Computed values

3C-silicon carbide, La at the C position (LaC) by DFT-r2SCAN → minimum La–Si interatomic distance in charge state +5 2.64 Å, displacement of La from the lattice site in charge state +5 0.28 Å, minimum La–Si interatomic distance in charge state +4 2.64 Å, displacement of La from the lattice site in charge state +4 0.53 Å, minimum La–Si interatomic distance in charge state +3 2.53 Å, displacement of La from the lattice site in charge state +3 0.93 Å
a-SiO2 slab with 4.1 surface OH per nm², reaction O-[C6H15Si]* + Ru(EtCp)2 → O-Ru(EtCp)* + [C6H15Si]EtCp (Ru(EtCp)2 = bis(ethylcyclopentadienyl)ruthenium) at a full inhibitor layer of butyl(dimethylamino)dimethylsilane (bound by SiMe2(nBu)(NMe2) + H* → SiC6H15* + C2H7N; 2.1 per nm²), cell footprint 1.45 nm², gas pressure set to 10 Pa by transition-state theory on ωB97M-V//r2SCAN+rVV10 (remark: not checked against measurements; from a constrained structure, not a true saddle; one patch of a glass that a learned potential made; the slab has a lower form; with estimated vibrations) → log10 k_fwd (k_fwd in s⁻¹, adsorbed reactant) at 250 °C -32.2
NH2 on clean GaAs(110), intact molecule, surface coverage 0.74 nm^-2 by RPBE-D3//r2SCAN+rVV10 (remark: the same calculation in r2SCAN+rVV10 missed its lab check) → electronic adsorption energy ΔE_ads, exothermic negative -1.72 eV
interstitial H in amorphous InGaZnO4 of low density (4.75 g/cm³), 168-atom sample no. 3 by DD-PBE0 + transition-state theory with r2SCAN prefactors (remark: a learned potential made the glass; the activation energy is too high, to judge by measurements) → defect diffusivity at 100 °C in charge state +1, as log10(D in cm²/s) -24.2, defect diffusivity at 200 °C in charge state +1, as log10(D in cm²/s) -19.4, defect diffusivity at 300 °C in charge state +1, as log10(D in cm²/s) -16.3, defect diffusivity at 400 °C in charge state +1, as log10(D in cm²/s) -14.1